O-adsorbed RuAl(110) (θ = 8.0 O/nm², initially adsorbate-free surface), reaction O(g) → O(surface), 1.00 nm² surface cell
functional: r2SCAN+rVV10
remark: this method missed its lab check; a rebuilt layer, which a real surface needn't reach; r2SCAN+rVV10's magnetism here may be an artefact
mean energy of reaction for building up this coverage from zero: -6.59 eV

B4C (Cm, monoclinic), silicon interstitial defect (Si_i), Δμ_i = 0 for all elements, relative to the elemental phases
functional: rev-vdW-DF2 with HSE06 band edges
remark: a lower state may be missing; the guest may have taken a host atom's site; not checked against measurements
midgap formation energy: 5.80 eV
energetically most favorable charge state, Fermi level halfway between VBM and CBM: 0.00 e

amorphous In-Ga-Zn-O (In:Ga:Zn = 2:1:1), O atom (bonded to 2 In and 1 Zn; 3.07 Å from the defect) at an O vacancy (charge +2; the missing O was bonded to 2 In and 1 Ga; nearest metals In at 2.2 Å, Ga at 2.7 Å, Zn at 2.7 Å, In at 2.7 Å and Zn at 3.0 Å)
functional: LAK on r2SCAN geometries
remark: such values missed their lab check; a learned potential made the glass; the sign means little, as η is near 1
¹⁷O quadrupole coupling constant (C_Q): -5.49 MHz

an In dangling bond (backed by two P and one O) near the interface of Al2O3 on In-terminated InP(001), 0.4 Å into the InP from interface 1, the upper cation-terminated (001) face of InP against Al2O3
functional: hybrid DFT (HSE06)
remark: one site in one model
net spin polarization N↑ − N↓ in charge state 0: 1 Bohr magnetons
nearest-neighbour distance of the In atom (In–O), q = 0: 2.161 Å
IAO atomic charge of In for the defect in charge state 0: 0.51 e
largest atomic Hirshfeld spin population, on In, charge state 0: 0.46 Bohr magnetons

gaseous IrCp(C2H4)(CO), name: carbonyl(cyclopentadienyl)(ethylene)iridium
functional: r2SCAN-D4//ωB97X-D3(BJ)
remark: not checked against measurements
vertical ionization potential: 7.49 eV
adiabatic ionization potential: 7.22 eV

a free-standing (111) film of 5 cation layers cut from cubic (Fm-3m) HfO2, in-plane lattice relaxed, with areas as cut, bare, held to its symmetry
functional: r2SCAN on r2SCAN+rVV10 geometries
remark: not checked against measurements; keeps its phase only while its symmetry is held
specific surface energy (mean of both faces): 0.97 J m⁻²
E_rel (reference: bulk monoclinic P21/c): 499.3 meV per cation
absolute value of the vacuum-level discontinuity across the film: 0.00 eV

loss of H⁺ and 2 H2O from [FeCl3(H2O)3] to form [FeCl3(OH)]⁻ in water
functional: r2SCAN-D4/SMD//B3LYP-D4 with no outer waters and a literature proton hydration energy
remark: the same calculation in ωB97M-V/SMD missed its lab check; the method's mean absolute error on like measurements is 4.0 log units
acid ionization constant (pK_a) at 25 °C: -1.7

bare TiN(100), tricarbonyl(trimethylenemethane)ruthenium adsorbed on a full inhibitor layer of trichloro(propyl)silane (bound by Si(nPr)Cl3 → SiC3H7Cl2* + Cl*; 1.7 per nm²), less one molecule per cell,, 1.78 nm² cell
functional: r2SCAN+rVV10
remark: not checked against measurements; its electronic state is in doubt
E_ads of the molecule (negative = bound): -1.28 eV

an isolated pair of neutral Cd and Bi atoms, lowest electronic state found, the interaction energy over the bare nuclei's repulsion
functional: scalar-relativistic r2SCAN
remark: not checked against measurements
screening function of the repulsive pair potential at 0.4 Å: 0.0608
screening function of the repulsive pair potential at 0.45 Å: 0.0480
screening function of the repulsive pair potential at 0.5 Å: 0.0387
screening function of the repulsive pair potential at 0.6 Å: 0.0262
screening function of the repulsive pair potential at 0.7 Å: 0.0178
screening function of the repulsive pair potential at 0.8 Å: 0.0122

gas-phase reaction Ru(chd)(CO)2 + cyclo[NHSiH2NHSiH2] → RuH(cyclo[NSiH2NHSiH2])(chd)(CO)2, second reactant: a molecular model of a silazane ring of two Si; surface modeled: silicon nitride; chd: 1,3-cyclohexadiene
functional: ωB97X-D3(BJ)
remark: the path may end in a higher isomer of the product
Hirshfeld charge at the Ru center of the product: 0.37 e

polar orthorhombic (Pca21) ZrO2 with Ge on 6.25% of the cation sites, (001) film at -3% biaxial strain, one quasi-random Zr30Ge2O64 cell
functional: r2SCAN+rVV10
volume/cation: 32.46 Å3
average polar anion displacement relative to the fluorite structure: 0.273 Å
in-plane film stress, averaged over the two in-plane directions (tensile > 0): -13.7 GPa

w-AlN, germanium substitutional on aluminum (Ge_Al), charge 0, spin 1/2, about Cs symmetry, nucleus: N with 3 Al at 1.86 to 1.89 Å and 1 Ge at 2.00 Å, 2.0 Å from the atom with the most spin
functional: r2SCAN on HSE06 geometries
remark: this charge is never the stable one
quadrupolar coupling constant C_Q for nitrogen-14: 1.47 MHz
Voronoi atomic spin population ρ: 0.133 electrons